First-principles data

formula & method & remark & result \\
\hline
La2O2Se(0001)/SrWO4(101) junction & r2SCAN+rVV10 & - & W_sep 0.68 J/m²; shortest nearest-neighbour distance across the interface 2.43 Å; interface dipole potential 0.96 eV \\
Immm Ti3B4(001) on P-4m2 InGaSb2(100) [zincblende (110)] & r2SCAN+rVV10 with HSE06 band edges & this method failed a lab check: a barrier's change between two metals on one substrate & electron injection barrier 0.08 eV; hole injection barrier 0.03 eV \\
TiRh3 on ZnO(000-1) & r2SCAN meta-GGA & - & interfacial energy -0.20 J/m² \\
monolayer HfSSe stacked on monolayer WS2 & r2SCAN+rVV10 with HSE06 band edges & this method failed a lab check: barrier for holes & valence-band edge of WS2 above that of HfSSe 0.340 eV \\
6H SiC(0001)B on P21/c SrBiO3(011) & r2SCAN+rVV10 & - & W_sep 3.32 J/m²; shortest nearest-neighbour distance across the interface 1.51 Å; interface dipole potential 1.94 eV \\
β-Ga2O3(001)–TiAl interface & r2SCAN with HSE06 band edges & this method failed its lab check & electron injection barrier -0.11 eV; hole injection barrier 4.30 eV \\
Fm-3m BaF2(111) on Fm-3m Ag(111) & r2SCAN+rVV10 & this method missed its lab check & static dielectric constant ε⊥ of the film perpendicular to its plane 7.40 \\
Ni3Sn4(100)/FePd(001) junction & r2SCAN+rVV10 & - & W_sep 3.24 J/m²; shortest nearest-neighbour distance across the interface 2.32 Å; contact potential difference Φ(Ni3Sn4) − Φ(FePd) 0.00 eV \\
SrHCl(001)/Cu3VSe4(100) heterointerface & r2SCAN+rVV10 with HSE06 band edges & - & valence-band edge of SrHCl above that of Cu3VSe4 -1.83 eV; conduction-band edge of SrHCl above that of Cu3VSe4 1.52 eV \\
amorphous Y0.8Al0.2O1.5 on Si3Ge & r2SCAN meta-GGA & a learned potential made the glass; this method failed its lab check & dielectric layer mass density 4.629 g/cm³; ε∞ of the gate dielectric 3.567 \\
a-SiO2 on top of ML WS2 & dielectric-dependent PBE0 & a learned potential made the glass; this method failed its lab check & theoretical band gap of the dielectric 9.830 eV \\
interface between crystalline HfZrN2 and a-Al2O3, with 4.5 O/nm² at the interface & r2SCAN with HSE06 band edges & a learned potential made the glass; doubtful & hole injection barrier 4.068 eV \\
Pmc21 AlGaN2(010) [wurtzite (10-10)] on P4/nmm LaCuOSe(101) & r2SCAN+rVV10 with HSE06 band edges & - & valence-band edge of AlGaN2 above that of LaCuOSe -1.81 eV; conduction-band edge of AlGaN2 above that of LaCuOSe -0.04 eV \\
largely disordered HfSr on amorphous ZrO2 & r2SCAN meta-GGA & a learned potential made the glass; this method failed its lab check & gate electrode EWF 3.271 eV \\
6H-SiC(000-1)–ErSb interface & r2SCAN meta-GGA & - & interfacial energy 1.65 J/m² \\
Li3As(0001)/hexagonal CdSe(0001)A junction & r2SCAN+rVV10 & - & W_sep 1.08 J/m²; shortest nearest-neighbour distance across the interface 2.59 Å; interface dipole potential -1.35 eV \\
InGaAs2(100) [zincblende (110)]/ScNiSb(110) junction & r2SCAN+rVV10 & - & W_sep 2.08 J/m²; shortest nearest-neighbour distance across the interface 2.40 Å; interface dipole potential 0.45 eV \\
CuAu(101) in contact with SiO2(100) (rutile structure) & r2SCAN+rVV10 & this method failed a lab check: a work of adhesion's change between two substrates & W_sep 0.37 J/m²; effective work of adhesion min(W_sep, 2γ_metal) 0.37 J/m²; Young contact angle θY 137 degrees \\
TiTe on 3C-SiC(110) & r2SCAN meta-GGA & - & interfacial energy 1.85 J/m² \\
AlSb(001)–PtGa2 interface & r2SCAN with HSE06 band edges & this method failed a lab check: a barrier's change between two contacts on one III–V crystal; this method failed a lab check: a barrier's change between two nitrides or other such compounds on Si or Ge & electron injection barrier 0.57 eV; hole injection barrier 1.01 eV \\
a-SiO2/largely crystalline HfO2 with a mixed AlO_x–SrO_x layer (75% Al, 25% Sr) & r2SCAN meta-GGA & a learned potential made the glass & ΔVt -0.218 V; increase in stack thickness 2.090 Å; E_form per cation w.r.t. crystalline oxide -0.109 eV \\
6H-SiC(000-1)–ErH2 interface & r2SCAN with HSE06 band edges & this method failed its lab check; 4f levels left out & electron injection barrier 1.57 eV; hole injection barrier 1.34 eV \\
InGaP2(100) [zincblende (110)]/Ag2SO4(011) junction & r2SCAN+rVV10 & - & W_sep 1.25 J/m²; shortest nearest-neighbour distance across the interface 2.22 Å; interface dipole potential -0.23 eV \\
interface between largely disordered Ba3Cu and a-ZrO2 & r2SCAN with HSE06 band edges & a learned potential made the glass; doubtful & hole injection barrier 4.405 eV \\